DFT results

Calculations on the reaction Ir(hfac)(CO)2* + O* → Ir(CF3C(O)CC(CF3)O)(CO)2* + OH* on Ir(211) (hfac: hexafluoroacetylacetonate) with harmonic transition-state theory on optB88-vdW//rev-vdW-DF2 (remark: the same calculation in rev-vdW-DF2 missed its lab check on barriers) yield a log10 of the forward rate constant in s⁻¹ at 200 °C, per site at unit coverages of -9.6, a log10 of the forward rate constant in s⁻¹ at 300 °C, per site at unit coverages of -5.6, a log10 of the forward rate constant in s⁻¹ at 400 °C, per site at unit coverages of -2.8 and a log₁₀(k_−1/s⁻¹), reverse step, per site with θ = 1 for each reacting adsorbate, T = 300 °C of -3.6.
Calculations on an O atom (bonded to 3 In; 3.56 Å from the defect) at an O vacancy (charge +2; the missing O was bonded to 1 In, 1 Ga and 2 Zn; nearest metals In at 2.3 Å, Zn at 2.4 Å, Zn at 2.5 Å, Ga at 2.8 Å and Zn at 3.4 Å) in underdense amorphous InGaZnO4 of density 5.24 g/cm³ with r2SCAN meta-GGA (remark: not checked against measurements; a learned potential made the glass; without the cell's charged background, about 0.2 eV higher per unit of positive charge; with the core hole its sign may differ) yield an O 1s binding energy shift in the initial-state approximation, relative to the O mean in the pristine film of 0.39 eV and an initial-state oxygen 1s core-electron binding energy minus that of the same atom without the defect of 0.16 eV.
With ωB97M-V//PBE0-D3(BJ), we obtain for the gas-phase reaction WO2I2 → WOI2 + O (remark: not checked against measurements; unsure, as CCSD(T) disagrees) a bond-breaking enthalpy at 298 K of 645.6 kJ/mol, a reaction Gibbs free energy at 298 K and 1 bar of 599 kJ/mol, a reaction Gibbs free energy at 500 K and 1 bar of 567 kJ/mol and a reaction Gibbs free energy at 700 K and 1 bar of 536 kJ/mol.
Calculations on Al/Sc-terminated Al3Sc(111) with adsorbed CH2NH with rev-vdW-DF2 yield a ΔZPE of adsorption of 0.04 eV, a q_ads (Bader) of -1.45 e, a Δφ on adsorption at 1.16 nm² per adsorbate of -0.38 eV and a highest harmonic vibrational frequency of the adsorbate of 3362 cm-1.
With B2GP-PLYP-D3(BJ)//ωB97X-D3(BJ), we obtain for the gas-phase ion-pair formation e⁻ + Si(NEt2)(OMe)2 → Si(NEt2)(OMe)⁺ + OCH3⁻ + e⁻ (remark: not checked against measurements) a thermochemical threshold at 0 K of 9.02 eV.
Calculations on the etch step (*O)(*Si)(*SiH)SiH + HCl(g) → (*O)(*Si)SiHCl + *SiH2 (HCl breaking the Si-Si dimer bond; O inserted in one of its back bonds) on silicon (100)-(2×1) with a single hydrogen on each dimer atom (1.18 nm² supercell) with transition-state theory on r2SCAN+rVV10 (remark: this method missed its lab check on barriers) yield a base-10 logarithm of the forward rate per unoccupied site in s⁻¹, from the gas at 1 Torr, 25 °C of -17.1, a base-10 logarithm of the forward rate per unoccupied site in s⁻¹, from the gas at 1 Torr, 250 °C of -8.4, a base-10 logarithm of the forward rate per unoccupied site in s⁻¹, from the gas at 1 Torr, 600 °C of -3.6, a log10 of the first-order rate constant in s⁻¹ for reaction of the adsorbed reactant at 25 °C of -12.0, a log10 of the first-order rate constant in s⁻¹ for reaction of the adsorbed reactant at 250 °C of -1.4 and a log10 of the first-order rate constant in s⁻¹ for reaction of the adsorbed reactant at 600 °C of 4.2.
Calculations on the reaction 2 Rh(acac)3(g) + 15/2 Al(CH3)2Cl(g) → Rh2Al5(s) + 5/2 AlCl3(g) + 6 CH3CHCH2(g) + 6 C2H4(g) + 3/2 C2H2(g) + 12 CO(g) + 12 H2(g) (acac: acetylacetonate) with ωB97M(2) with measured sublimation enthalpies and rev-vdW-DF2's formation energy of the solid (remark: the same calculation in ωB97M-V missed its lab check) yield a reaction enthalpy ΔH at T = 298 K of 17.30 eV.
Calculations on Ti at Zr's lattice site in an m-ZrO2(010) stack between TiN(001) electrodes (distance to the outermost electrode plane 2.0 Å, interface 1, neighbours: 1 N, 6 O, sheet density 9.2×10¹³ cm⁻²) with LAK (remark: one site in one model) yield a number of electrons transferred from the defect to the electrode (Bader) of -0.27 and a net Bader charge of the Ti atom of 2.15 e.
With r2SCAN + T-matrix and Boltzmann transport, we obtain for Au substituting for Si in β-Si3N4 (1E20 defects/cm3 of charge -3, Au relaxes away from the ideal site, no phonon scattering by carriers, direction-averaged) (remark: this method missed its lab check on dopants that give free carriers; the defect's scattering is probably a little low; this method makes the pure crystal's conductivity far too high) a Δ(1/κ) at 300 K of 21 m K/kW.
Calculations on gaseous TiCl4(NCMe) (name: (acetonitrile)tetrachlorotitanium) with ωB97M-V//ωB97X-D3(BJ) yield a Ti-centred 3d character of the orbital holding the additional electron in the fragmented anion of 72 %, a Cl-centred 3p character of the orbital holding the additional electron in the fragmented anion of 19 %, a portion of the attached electron's MO in the fragmented anion not spanned by the occupied free-atom shells of 8 % and an rms radius of the added electron's orbital after fragmentation of the anion of 1.3 angstrom.
With r2SCAN ΔSCF on r2SCAN+rVV10 geometries, we obtain for a Cl atom (bonded to Hf; one of 4 alike) of intact adsorbed HfCl4 on OH-terminated α-quartz SiO2(0001) with 9.7 OH nm⁻² as geminal silanols (0.70 nm⁻² coverage) (remark: its lab check passed, but had no case like this) a Cl 2p3/2 BE (vs. E_vac of the adsorbate-free surface, one-point calibration to experiment) of 204.19 eV.
With DFT-LDA, we obtain for wurtzite AlN with B on 16.7% of the cation sites ((0001) film at +2% biaxial strain, one quasi-random Al40B8N48 cell) (remark: not checked against measurements) a cell length a of 3.062 angstrom and a lattice constant c of 4.749 angstrom.
With DFT-LDA, we obtain for a 5-layer stack of MoS2 in AbA CaC BcB CaC AcA stacking (stacking listed bottom to top, anions in uppercase) (remark: not checked against measurements) an Ev vs. top-surface vacuum level of -5.436 eV and a CBM energy referenced to the top-surface vacuum level of -4.631 eV.
Calculations on one HF molecule in PSG with a 1:8 P:Si atomic ratio (modeled as Si32P4O74) (at one cell's limiting aperture, a ring window of 6 Si, 2 P and 8 O atoms, centered 2.18 Å from the closest atom of the undeformed glass, nearest contact H–O 1.66 Å) with r2SCAN+rVV10 (remark: the glass is a bond-switching model) yield a jump length across the barrier of 4.1 angstrom, a max. net displacement of a matrix atom in the diffusion jump of 0.2 angstrom, a hopping barrier for that one jump from its shallower minimum, using coarser settings of 0.28 eV and an energy barrier for that single jump from its lower-energy side at coarser settings of 0.45 eV.
With harmonic transition-state theory on RPBE//rev-vdW-DF2, we obtain for CHNH2(ads) → NH2(ads) + CH(ads) on ZrSi2(021) (Si termination, axis order c < a < b) a log10(kf/s⁻¹) at 200 °C of -1.1, a log10(kf/s⁻¹) at 300 °C of 1.4, a log10(kf/s⁻¹) at 400 °C of 3.2 and a log₁₀(k_−1/s⁻¹), reverse step, per site with θ = 1 for each reacting adsorbate, T = 300 °C of -11.9.
With ωB97M-V//r2SCAN+rVV10, we obtain for EtOH adsorbed on bare α-Al2O3(0001) (non-dissociative adsorption, θ = 0.73 nm⁻²) an electronic adsorption energy ΔE_ads, exothermic negative of -1.76 eV.
With DFT-LDA, we obtain for BaTiO3 with the perovskite structure ((110) layer biaxially strained by 0%, R3m space group) (remark: not checked against measurements) a calculated VBM–CBM gap of 2.13 eV.
Calculations on an isolated pair of neutral N and Rb atoms (lowest electronic state found, relative to the separate atoms) with scalar-relativistic LDA (remark: not checked against measurements) yield a pair potential V(r) at r = 1.6 Å of 1.289 eV, a pair potential V(r) at r = 1.8 Å of 0.221 eV, a pair potential V(r) at r = 2 Å of -0.881 eV and a pair potential V(r) at r = 2.2 Å of -1.384 eV.
With r2SCAN meta-GGA, we obtain for polar orthorhombic (Pca21) HfO2 ((111) film, +2% biaxial strain, homogeneous switching with exchange of the polar and spacer layers) (remark: the same calculation in r2SCAN+rVV10 missed its lab check; real films switch at far lower fields) a forward intrinsic coercive field (maximum-slope estimate from the switching path) of 11.0 MV/cm and an ideal coercive field from the steepest point of the switching energy profile, backward of 11.0 MV/cm.
With ωB97M-V//PBE0-D3(BJ), we obtain for the gas-phase reaction SnMe3(NSi2H6) → SnMe3 + NSi2H6 (NSi2H6: disilylamido) (remark: not checked against measurements) a bond-breaking enthalpy at 298 K of 367.8 kJ/mol, a reaction Gibbs free energy at 298 K and 1 bar of 312 kJ/mol, a reaction Gibbs free energy at 500 K and 1 bar of 273 kJ/mol and a reaction Gibbs free energy at 700 K and 1 bar of 236 kJ/mol.
With LAK on r2SCAN geometries, we obtain for 4H-SiC (P63mc) with N on 6.25% of the C sites (3.0×10²¹ cm⁻³) (periodic array of neutral dopants, site beside 4 Si (quasi-cubic), at the undoped r2SCAN lattice, site symmetry 3m, no spin-orbit coupling) (remark: not checked against measurements; another form is close in energy, and other methods may prefer it) an EF relative to the CB edge (undoped host, equal number of excess electrons, jellium countercharge) of 0.541 eV.
Calculations on Rh on In's site in bixbyite In2O3 [Ia-3] (S6-symmetric In site, neutral) with HSE06 hybrid DFT yield an on-site IFC of Rh (softest axis) of 25.9 eV/Å², a middle eigenvalue of the on-site force-constant matrix of Rh of 30.8 eV/Å² and an on-site force constant of Rh along the stiffest direction of 30.8 eV/Å².
Calculations on W-O bond breaking by Cl⁻(aq) in WO3 modeled as a WO2(OH)-OWO2OH cluster (3 extra explicit H2O, [etchant] = 1 M, incoming ligand coordinates to the metal first) with ωB97M-V/C-PCM//B3LYP-D4 (remark: this method missed its lab check; the metal has fewer neighbors than in many solids, so may react far more easily than its film; the metal may hold too few waters; ωB97M-V's barriers on metals are below measured ones; forms with a further bridge, which can be much lower, were left out) yield a Δ‡G at 25 °C (greatest increase from the reactants or any preceding local minimum) of 54.3 kJ/mol and a base-10 logarithm of the per-bond Eyring rate in s⁻¹ at 25 °C and an etchant concentration of 1 mol L⁻¹ of 3.3.
With DFT-LDA, we obtain for wurtzite GaN with Zn on 4.17% of the cation sites and Nb on 2.08% of the cation sites (stress-free, one quasi-random Ga45Zn2NbN48 cell, single domain) (remark: the same calculation in r2SCAN+rVV10 missed its lab check) a d33 piezoelectric coefficient of 3.0 pm/V, a d31 piezoelectric coefficient of -1.6 pm/V, a d15 piezoelectric coefficient of -3.4 pm/V and a d33,f with in-plane substrate clamping, along c of 2.20 pm/V.